Within HSE06, tetragonal In3Ga2N5 (space group I4/mmm, #139) is found to have a theoretical band gap of 0.94 eV.